Computed values

* Re_2 on single-layer MoSe2, most favorable stacked or standing-up configuration: r²SCAN+rVV10 shortest Re-Re distance within the cluster 2.16 Å, shortest distance to a surface Se atom 2.44 Å, net Bader charge on the cluster 0.41 e, net Hirshfeld spin moment on the cluster 2.1 μB, adhesion energy against the free cluster frozen in this shape (positive if bound) 2.61 eV